Computed values

* diffusion of subsurface F toward the Ni/Si-terminated NiSi(010) surface, cell convention b < a < c, F, 1.7 nm⁻², most stable site with depth d ≤ 2.15 Å → most stable site on the surface: BEEF-vdW on rescaled rev-vdW-DF2 geometries (remark: not checked against measurements; metastable, as a structure with a displaced host atom lies lower; the saddle leads to a state with a displaced host atom; not the effective barrier, as the route passes a lower minimum that would trap the atom) energy of the saddle point relative to the starting site, without zero-point energy -0.02 eV
* bare Re(0001), reaction Ti(NMe2)4 → Ti(NMe2)3* + NMe2* (dissociative adsorption), 1.05 nm² cell: transition-state theory on r2SCAN+rVV10 (remark: this method missed its lab check on barriers) log10 k_ads→TS (k in s⁻¹) at 100 °C 2.3, log10 k_ads→TS (k in s⁻¹) at 200 °C 4.6, log10 k_ads→TS (k in s⁻¹) at 300 °C 6.1, log10 k_ads→TS (k in s⁻¹) at 400 °C 7.1
* O-adsorbed Rh(111) (θ = 16.1 O/nm², initially adsorbate-free surface), reaction H2O(g) → O(surface) + H2(g), surface unit cell of 0.75 nm²: rev-vdW-DF2//r2SCAN+rVV10 (remark: r2SCAN+rVV10 missed its lab check; r2SCAN+rVV10's magnetism here may be an artefact) mean energy change of the reaction on going from zero to this coverage 1.08 eV
* the reaction SiCl2* → SiCl* + Cl* on Si-terminated Mo3Si(110) precovered with 8.9 C per nm², 1.35 nm² cell: optB88-vdW//rev-vdW-DF2 (remark: not checked against measurements; the surface itself rearranges; an adsorbed state may be short-lived; the layer rearranges into a higher form than its reference, and a lower one may exist; may include a further rebuilding of the surface) reaction energy for separately adsorbed reactants and products -0.08 eV
* ordered Hf0.5Zr0.5O2 [#7], pair made of a lanthanum substitutional on zirconium and interstitial hydrogen (La_Zr–H_i), polar orthorhombic phase, Hf and Zr in alternate (001) planes, charge 0, C1 symmetry, atom: the defect's H, with 1 O, 1 Hf, 1 Zr and 1 La as neighbours: r²SCAN highest single-atom vibrational wavenumber with all other atoms frozen 3487 cm^-1, Einstein-oscillator wavenumber ν̃_E for one atom vibrating along its second-stiffest axis in an otherwise rigid lattice 912 cm^-1, ν̃_E (softest axis, all other atoms fixed) 654 cm^-1
* ordered In0.25Al0.75P [#215], zirconium substitutional on indium (Zr_In), alloy with an ordered atomic arrangement: HSE nearest-neighbour Zr–P distance, charge state +1 2.52 angstrom, Zr dopant offset from the lattice site at q = +1 0.02 angstrom, nearest-neighbour Zr–P distance, charge state 0 2.53 angstrom, Zr dopant offset from the lattice site at q = 0 0.01 angstrom
* H interstitial in amorphous In-La-O (In:La = 5:1), mean across sites: r²SCAN (remark: a learned potential made the glass; not checked against measurements) minimum one-hop energy barrier, proton to another O atom, q = +1 0.63 eV, E_a,min of a single metal-to-metal H hop, q = -1 0.57 eV
* single titanium adatom on a free-standing 2H-WSe2 monolayer compressed biaxially by 2%: HSE (remark: the same atoms are lower as another defect; such values missed their lab check) (+/0) charge transition level above the VBM 1.25 eV, (+/0) charge transition level below the CBM 0.90 eV, ε(+1/0) vs. vacuum -4.15 eV, (0/−) charge transition level above the VBM 2.43 eV, (0/−) charge transition level below the CBM -0.28 eV, ε(0/-1) vs. vacuum -2.97 eV
* Ru(0001), with a full layer of H in fcc hollows, C atom (in C8H25N4Ti, which has no bond to the surface; bonded to 3 H and N; one of 8 alike) of reacted Ti(NMe2)4 (turned into C8H25N4Ti (with H from the slab, with no bond to the surface)), coverage 0.99 per nm²: r2SCAN ΔSCF on r2SCAN+rVV10 geometries (remark: not checked against measurements; other products may be lower) initial-state part of the C 1s shift (relative to C bonded to 3 H and N in gaseous Ti(NMe2)4, a mean over 8 such atoms, after adding the adsorbate-free surface's work function) 2.57 eV
* amorphous mixed oxide of indium, gallium and zinc in the atomic proportions 1:2:1, O atom (of a hydroxyl; neighbours Ga at 1.88 Å (which has 5 O), Ga at 1.98 Å (5 O); H at 0.969 Å; 0.97 Å from the defect) at interstitial H (charge -1; as a hydroxyl; nearest metals Ga at 2.3 Å, Ga at 2.3 Å, Zn at 2.8 Å, Zn at 3.0 Å and In at 3.0 Å): r2SCAN ΔSCF (remark: a learned potential made the glass; metals trap two of the electrons, and in HSE06 such forms are almost never as stable as charge +1; includes a lasting rearrangement of the glass; without the cell's charged background, about 0.2 eV higher per unit of positive charge) E_B(O 1s) − ⟨E_B(O 1s, defect-free film)⟩ 0.67 eV
* amorphous HfSiO4, reaction Hf-O + CH3OH → Hf-OCH3 + H-O of one molecule with one Hf-O bond, at one 2.11 Å bond picked as typical, with the attacked Hf bonded to 6 O, and the leaving O to 1 Si and 2 Hf at angles of 92° and 135° to the bond: PBE0-D3(BJ) on r2SCAN+rVV10 geometries (remark: a learned potential made the glass) calculated E_g(Γ) before the molecule arrives 6.57 eV, calculated E_g(Γ) of the cell in the reactant complex 6.70 eV
* CoF2 (110) surface, surface unit cell of 1.25 nm²: HSE06-D3(BJ)//r2SCAN+rVV10 HOMO level of the slab relative to vacuum -7.47 eV, vacuum-aligned CBM energy of the slab -3.46 eV